Q: What does r2SCAN with HSE06 band edges give for Ag at an interstitial site in cubic La2O3 in Ia-3 (remark: a lower state may be missing; the carriers may be the host's own)?
A: The no-phonon line energy for hole trapping by the defect in charge state -1 is 3.73 eV, the reorganisation energy λ for hole capture by a centre of charge -1 is 0.88 eV, the mean phonon energy ħω for hole capture at q = -1 is 51 meV, the lower limit of the Huang-Rhys parameter for hole capture at q = -1 is 17.2, the classical barrier ΔEb for non-radiative hole capture in the -1 charge state is 2.32 eV and the photoluminescence linewidth at 300 K for recombination of a valence-band hole with the defect in charge state -1 is 0.57 eV.

Task: estimate the HSE06 result for Ag at the Ga position in luzonite Ga0.75Al0.25As (an ordered alloy).
Answer: zero-phonon line for electron capture in charge state -1 0.92 eV, structural relaxation energy after a defect of charge -1 captures an electron 0.11 eV, mean phonon energy Eph for capture of an electron by the -1 charge state 26 meV, lower bound on the electron–phonon coupling strength (Huang–Rhys S) for electron capture at defect charge -1 4.2, classical barrier for nonradiative electron capture in the -1 charge state 1.53 eV and PL peak position for radiative electron capture by the -1 charge state 0.82 eV

Q: What does DD-RSH-CAM give for Pd at the Al position in ordered AlSb0.75As0.25 in P-43m (an ordered alloy)?
A: The zero-phonon line for electron capture in charge state 0 is 0.84 eV, the structural relaxation energy after a defect of charge 0 captures an electron is 0.18 eV, the mean phonon energy Eph for capture of an electron by the 0 charge state is 22 meV, the lower bound on the electron–phonon coupling strength (Huang–Rhys S) for electron capture at defect charge 0 is 8.0, the classical barrier for nonradiative electron capture in the 0 charge state is 0.62 eV and the PL peak position for radiative electron capture by the 0 charge state is 0.66 eV.

Task: estimate the r2SCAN with HSE06 band edges result for Pd at an interstitial site in corundum-type Ga2O3 (remark: a lower state may be missing; an unsure finite-size correction).
Answer: zero-phonon line for electron capture in charge state +3 2.56 eV, structural relaxation energy after a defect of charge +3 captures an electron 1.22 eV, mean phonon energy Eph for capture of an electron by the +3 charge state 72 meV, lower bound on the electron–phonon coupling strength (Huang–Rhys S) for electron capture at defect charge +3 16.8, classical barrier for nonradiative electron capture in the +3 charge state 0.37 eV and emission FWHM at 300 K for electron capture in charge state +3 0.74 eV

Task: estimate the DD-RSH-CAM result for Ge at the Se position in ordered ZnSe0.25S0.75 in P-43m (an ordered alloy).
Answer: zero-phonon line for electron capture in charge state +1 2.18 eV, structural relaxation energy after a defect of charge +1 captures an electron 0.63 eV, mean phonon energy Eph for capture of an electron by the +1 charge state 23 meV, lower bound on the electron–phonon coupling strength (Huang–Rhys S) for electron capture at defect charge +1 28.1, classical barrier for nonradiative electron capture in the +1 charge state 0.94 eV and PL peak position for radiative electron capture by the +1 charge state 1.54 eV

Task: estimate the r2SCAN with HSE06 band edges result for As at the Mg position in ordered Mg0.125Zn0.875Se in F-43m (an ordered alloy).
Answer: no-phonon line energy for hole trapping by the defect in charge state 0 1.86 eV, reorganisation energy λ for hole capture by a centre of charge 0 0.82 eV, mean phonon energy ħω for hole capture at q = 0 12 meV, lower limit of the Huang-Rhys parameter for hole capture at q = 0 70.1, classical barrier ΔEb for non-radiative hole capture in the 0 charge state 0.32 eV and photoluminescence linewidth at 300 K for recombination of a valence-band hole with the defect in charge state 0 0.49 eV

Task: estimate the HSE06 result for Fe at an interstitial site in 2H-MoS2 (remark: a lower state may be missing; this method missed its lab check on levels).
Answer: zero-phonon line for electron capture in charge state +2 0.89 eV and PL peak position for radiative electron capture by the +2 charge state 0.80 eV

Task: estimate the DD-RSH-CAM result for Sn at the S position in zinc-blende ZnS.
Answer: no-phonon line energy for hole trapping by the defect in charge state 0 2.15 eV, reorganisation energy λ for hole capture by a centre of charge 0 0.49 eV, mean phonon energy ħω for hole capture at q = 0 27 meV, lower limit of the Huang-Rhys parameter for hole capture at q = 0 18.0, classical barrier ΔEb for non-radiative hole capture in the 0 charge state 1.42 eV and emission maximum assuming radiative hole capture by a center of charge 0 1.66 eV

Task: estimate the DD-RSH-CAM result for Cu at the Ge position in α-quartz GeO2 (remark: this method missed its lab check on levels).
Answer: zero-phonon line for electron capture in charge state 0 4.23 eV, structural relaxation energy after a defect of charge 0 captures an electron 1.70 eV, mean phonon energy Eph for capture of an electron by the 0 charge state 59 meV, classical barrier for nonradiative electron capture in the 0 charge state 0.94 eV, PL peak position for radiative electron capture by the 0 charge state 2.53 eV and emission FWHM at 300 K for electron capture in charge state 0 0.83 eV

Q: What does r2SCAN with HSE06 band edges give for Mo at the Al position in ordered In0.5Al0.5P in P-4m2?
A: The no-phonon line energy for hole trapping by the defect in charge state 0 is 1.24 eV, the reorganisation energy λ for hole capture by a centre of charge 0 is 0.10 eV and the photoluminescence linewidth at 300 K for recombination of a valence-band hole with the defect in charge state 0 is 0.17 eV.

Q: What does HSE06 give for Br at the Te position in 2H-MoTe2 in P63/mmc (remark: this method missed its lab check on levels)?
A: The no-phonon line energy for hole trapping by the defect in charge state 0 is 0.77 eV, the reorganisation energy λ for hole capture by a centre of charge 0 is 0.18 eV, the mean phonon energy ħω for hole capture at q = 0 is 21 meV, the lower limit of the Huang-Rhys parameter for hole capture at q = 0 is 8.5, the classical barrier ΔEb for non-radiative hole capture in the 0 charge state is 0.48 eV and the emission maximum assuming radiative hole capture by a center of charge 0 is 0.59 eV.

Q: What does HSE06 give for Sr at the In position in InSb (remark: an unsure finite-size correction; this method missed its lab check on levels)?
A: The zero-phonon line for electron capture in charge state 0 is 0.20 eV and the structural relaxation energy after a defect of charge 0 captures an electron is 0.40 eV.

Q: What does HSE06 give for Mn on Si's site in HfSiO4 in I41/amd (remark: this method missed its lab check on levels)?
A: The zero-phonon line for electron capture in charge state 0 is 4.20 eV, the structural relaxation energy after a defect of charge 0 captures an electron is 1.52 eV, the mean phonon energy Eph for capture of an electron by the 0 charge state is 93 meV, the lower bound on the electron–phonon coupling strength (Huang–Rhys S) for electron capture at defect charge 0 is 16.4, the classical barrier for nonradiative electron capture in the 0 charge state is 1.17 eV and the PL peak position for radiative electron capture by the 0 charge state is 2.67 eV.

Q: What does r2SCAN+rVV10 with HSE06 band edges give for vanadium at the Zn position in ordered Mg0.5Zn0.5Se in P-4m2 (an ordered alloy) (remark: this method missed its lab check on levels)?
A: The no-phonon line energy for hole trapping by the defect in charge state 0 is 1.70 eV, the reorganisation energy λ for hole capture by a centre of charge 0 is 0.46 eV, the mean phonon energy ħω for hole capture at q = 0 is 25 meV, the lower limit of the Huang-Rhys parameter for hole capture at q = 0 is 18.0, the classical barrier ΔEb for non-radiative hole capture in the 0 charge state is 0.84 eV and the photoluminescence linewidth at 300 K for recombination of a valence-band hole with the defect in charge state 0 is 0.38 eV.

Q: What does HSE06 give for Cr at an interstitial site in B-Nb2O5 (remark: a lower state may be missing; this method missed its lab check on levels)?
A: The zero-phonon line for electron capture in charge state +4 is 2.75 eV, the structural relaxation energy after a defect of charge +4 captures an electron is 1.21 eV, the mean phonon energy Eph for capture of an electron by the +4 charge state is 77 meV, the lower bound on the electron–phonon coupling strength (Huang–Rhys S) for electron capture at defect charge +4 is 15.7, the classical barrier for nonradiative electron capture in the +4 charge state is 0.48 eV and the PL peak position for radiative electron capture by the +4 charge state is 1.53 eV.

Q: What does HSE06 give for Co at the Al position in ordered Ga0.75Al0.25P in P-43m (an ordered alloy) (remark: this method missed its lab check on levels)?
A: The zero-phonon line for electron capture in charge state 0 is 1.99 eV, the structural relaxation energy after a defect of charge 0 captures an electron is 0.17 eV, the mean phonon energy Eph for capture of an electron by the 0 charge state is 31 meV, the lower bound on the electron–phonon coupling strength (Huang–Rhys S) for electron capture at defect charge 0 is 5.3, the classical barrier for nonradiative electron capture in the 0 charge state is 5.00 eV and the PL peak position for radiative electron capture by the 0 charge state is 1.82 eV.

Q: What does r2SCAN with HSE06 band edges give for Pd at the Zr position in ordered Hf0.5Zr0.5O2 in P-1 (an ordered alloy) (remark: a charge may not be stable)?
A: The zero-phonon line for electron capture in charge state -1 is 2.85 eV, the structural relaxation energy after a defect of charge -1 captures an electron is 1.92 eV, the mean phonon energy Eph for capture of an electron by the -1 charge state is 38 meV, the classical barrier for nonradiative electron capture in the -1 charge state is 0.11 eV and the emission FWHM at 300 K for electron capture in charge state -1 is 0.80 eV.

Q: What does r2SCAN+rVV10 with HSE06 band edges give for P at an interstitial site in 1T-HfS2 in P-3m1 (remark: a lower state may be missing)?
A: The no-phonon line energy for hole trapping by the defect in charge state -1 is 1.25 eV, the reorganisation energy λ for hole capture by a centre of charge -1 is 0.55 eV, the mean phonon energy ħω for hole capture at q = -1 is 25 meV and the classical barrier ΔEb for non-radiative hole capture in the -1 charge state is 0.23 eV.

Q: What does HSE06 give for Ir at the Al position in ordered Sc0.125Al0.875N in Cm (an ordered alloy, on the 2a site with 4 N neighbours at a mean 1.91 Å)?
A: The zero-phonon line for electron capture in charge state +1 is 2.97 eV, the structural relaxation energy after a defect of charge +1 captures an electron is 0.77 eV, the mean phonon energy Eph for capture of an electron by the +1 charge state is 77 meV, the lower bound on the electron–phonon coupling strength (Huang–Rhys S) for electron capture at defect charge +1 is 9.9, the classical barrier for nonradiative electron capture in the +1 charge state is 1.57 eV and the PL peak position for radiative electron capture by the +1 charge state is 2.20 eV.

Task: estimate the DD-RSH-CAM result for vanadium (V, which isn't a vacancy) on Sr's site in cubic SrTiO3 in Pm-3m (remark: this method missed its lab check on levels).
Answer: zero-phonon line for electron capture in charge state +2 2.47 eV, structural relaxation energy after a defect of charge +2 captures an electron 1.93 eV, mean phonon energy Eph for capture of an electron by the +2 charge state 71 meV and classical barrier for nonradiative electron capture in the +2 charge state 0.04 eV

Task: estimate the DD-RSH-CAM result for Au on Cd's site in wurtzite CdS in P63mc (remark: a lower state may be missing; this method missed its lab check on levels).
Answer: zero-phonon line for electron capture in charge state 0 1.58 eV, structural relaxation energy after a defect of charge 0 captures an electron 0.38 eV, mean phonon energy Eph for capture of an electron by the 0 charge state 29 meV, classical barrier for nonradiative electron capture in the 0 charge state 0.96 eV, PL peak position for radiative electron capture by the 0 charge state 1.20 eV and emission FWHM at 300 K for electron capture in charge state 0 0.35 eV

Q: What does r2SCAN with HSE06 band edges give for Mn at an interstitial site in ordered Ga0.125Al0.875N in Cm (an ordered alloy) (remark: a lower state may be missing)?
A: The zero-phonon line for electron capture in charge state +2 is 2.70 eV, the structural relaxation energy after a defect of charge +2 captures an electron is 0.55 eV, the mean phonon energy Eph for capture of an electron by the +2 charge state is 85 meV, the lower bound on the electron–phonon coupling strength (Huang–Rhys S) for electron capture at defect charge +2 is 6.5, the classical barrier for nonradiative electron capture in the +2 charge state is 2.11 eV and the emission FWHM at 300 K for electron capture in charge state +2 is 0.53 eV.

Task: estimate the DD-RSH-CAM result for Au at an interstitial site in ZnSe (remark: a lower state may be missing; a charge may not be stable; this method missed its lab check on levels).
Answer: no-phonon line energy for hole trapping by the defect in charge state 0 2.91 eV, reorganisation energy λ for hole capture by a centre of charge 0 0.72 eV, mean phonon energy ħω for hole capture at q = 0 18 meV, classical barrier ΔEb for non-radiative hole capture in the 0 charge state 1.68 eV, emission maximum assuming radiative hole capture by a center of charge 0 2.20 eV and photoluminescence linewidth at 300 K for recombination of a valence-band hole with the defect in charge state 0 0.46 eV

Q: What does r2SCAN+rVV10 with HSE06 band edges give for Bi on Mg's site in Mg3CdTe4 in P-43m (an ordered alloy)?
A: The no-phonon line energy for hole trapping by the defect in charge state 0 is 1.88 eV, the reorganisation energy λ for hole capture by a centre of charge 0 is 0.82 eV, the mean phonon energy ħω for hole capture at q = 0 is 11 meV, the lower limit of the Huang-Rhys parameter for hole capture at q = 0 is 74.4, the classical barrier ΔEb for non-radiative hole capture in the 0 charge state is 0.34 eV and the photoluminescence linewidth at 300 K for recombination of a valence-band hole with the defect in charge state 0 is 0.49 eV.

Q: What does r2SCAN with HSE06 band edges give for Ni on Al's site in GaAl3P4 in P-43m (an ordered alloy) (remark: this method missed its lab check on levels)?
A: The zero-phonon line for electron capture in charge state 0 is 1.31 eV, the structural relaxation energy after a defect of charge 0 captures an electron is 0.20 eV, the mean phonon energy Eph for capture of an electron by the 0 charge state is 36 meV, the lower bound on the electron–phonon coupling strength (Huang–Rhys S) for electron capture at defect charge 0 is 5.6, the classical barrier for nonradiative electron capture in the 0 charge state is 1.52 eV and the emission FWHM at 300 K for electron capture in charge state 0 is 0.26 eV.

Task: estimate the DD-RSH-CAM result for Fe at the In position in ordered In0.25Al0.75P in P-43m (an ordered alloy) (remark: this method missed its lab check on levels).
Answer: zero-phonon line for electron capture in charge state 0 1.39 eV, structural relaxation energy after a defect of charge 0 captures an electron 0.18 eV, mean phonon energy Eph for capture of an electron by the 0 charge state 46 meV, lower bound on the electron–phonon coupling strength (Huang–Rhys S) for electron capture at defect charge 0 3.8, classical barrier for nonradiative electron capture in the 0 charge state 2.11 eV and PL peak position for radiative electron capture by the 0 charge state 1.22 eV

Task: estimate the r2SCAN+rVV10 with HSE06 band edges result for Re on Ga's site in GaAlSb2 in P-4m2 (an ordered alloy).
Answer: zero-phonon line for electron capture in charge state +1 0.86 eV, structural relaxation energy after a defect of charge +1 captures an electron 0.06 eV and emission FWHM at 300 K for electron capture in charge state +1 0.13 eV

Q: What does DD-RSH-CAM give for Pd at the Mo position in 2H-MoSe2?
A: The zero-phonon line for electron capture in charge state 0 is 0.72 eV, the structural relaxation energy after a defect of charge 0 captures an electron is 0.04 eV, the PL peak position for radiative electron capture by the 0 charge state is 0.68 eV and the emission FWHM at 300 K for electron capture in charge state 0 is 0.11 eV.

Q: What does r2SCAN with HSE06 band edges give for Ir on Si's site in Si2CN4 in Aea2?
A: The zero-phonon line for electron capture in charge state 0 is 3.03 eV, the structural relaxation energy after a defect of charge 0 captures an electron is 0.75 eV, the mean phonon energy Eph for capture of an electron by the 0 charge state is 95 meV, the classical barrier for nonradiative electron capture in the 0 charge state is 1.74 eV and the emission FWHM at 300 K for electron capture in charge state 0 is 0.64 eV.

Q: What does r2SCAN+rVV10 with HSE06 band edges give for Gd at the Sb position in antimonselite (Sb2Se3) (on the 4c site with 6 Se neighbours at a mean 2.95 Å)?
A: The zero-phonon line for electron capture in charge state +2 is 0.83 eV.

Task: estimate the r2SCAN+rVV10 with HSE06 band edges result for Sr at the Ga position in GaSb (remark: an unsure finite-size correction; a charge may not be stable; this method missed its lab check on levels).
Answer: zero-phonon line for electron capture in charge state 0 0.66 eV

Q: What does r2SCAN+rVV10 with HSE06 band edges give for Pt at an interstitial site in ordered GeSe0.75S0.25 in P-1 (an ordered alloy) (remark: a lower state may be missing)?
A: The zero-phonon line for electron capture in charge state +2 is 1.08 eV, the structural relaxation energy after a defect of charge +2 captures an electron is 0.46 eV, the mean phonon energy Eph for capture of an electron by the +2 charge state is 14 meV, the lower bound on the electron–phonon coupling strength (Huang–Rhys S) for electron capture at defect charge +2 is 32.9, the classical barrier for nonradiative electron capture in the +2 charge state is 0.20 eV and the emission FWHM at 300 K for electron capture in charge state +2 is 0.37 eV.